DFT results

Q: What does r2SCAN+DMFT at 600 K with U = 8.8 eV and no U on the anions, paramagnetic, at long wavelengths give for NiO3Tc [R-3, rhombohedral] (u: 8.8, double counting: following, bands: r2scan, kelvin: 600, wavelength: 633)?
A: The long-wave refractive index by DMFT is 3.21.

Task: estimate the r2SCAN+DMFT at 600 K with no U on the anions, paramagnetic, at long wavelengths result for Nb2O6TiV2 [Cmcm, orthorhombic] (double counting: following, bands: r2scan, kelvin: 600, wavelength: 633).
Answer: long-wave refractive index by DMFT 3.24

Q: What does PBEsol+DMFT at 600 K with no U on the anions, paramagnetic, at long wavelengths give for rhombohedral BiFeO3 [R3c, rhombohedral] (double counting: following, bands: pbesol, kelvin: 600, wavelength: 633)?
A: The long-wave refractive index by DMFT is 2.49.
In the lab, BiFeO3 (rhombohedral perovskite, R3c) shows a refractive index of 2.6 (at 445 nm, 298 K, approximate peak value, sol-gel film on Si, trace Bi2Fe4O9, spectroscopic ellipsometry).

Task: estimate the r2SCAN+DMFT at 600 K with no U on the anions, paramagnetic, at long wavelengths result for MnNiO6Tl2 [P2_1/c, monoclinic] (double counting: following, bands: r2scan, kelvin: 600, wavelength: 633).
Answer: long-wave refractive index by DMFT 3.18

Task: estimate the r2SCAN+DMFT at 600 K with no U on the anions, paramagnetic, at long wavelengths result for CrMnO6V [P2_1, monoclinic].
Answer: long-wave refractive index by DMFT 2.93

Q: What does r2SCAN+DMFT at 600 K with no U on the anions, paramagnetic, at long wavelengths give for CuCrS2 [R3m] (double counting: following, bands: r2scan, kelvin: 600, wavelength: 633)?
A: The long-wave refractive index by DMFT is 3.74.

Q: What does PBEsol+DMFT at 600 K with no U on the anions, paramagnetic, at long wavelengths give for triclinic FeO4V?
A: The long-wave refractive index by DMFT is 2.21.

Q: What does r2SCAN+DMFT at 600 K with no U on the anions, paramagnetic, at long wavelengths give for O6Ti2V [Pmn2_1, orthorhombic] (double counting: following, bands: r2scan, kelvin: 600, wavelength: 633)?
A: The long-wave refractive index by DMFT is 2.78.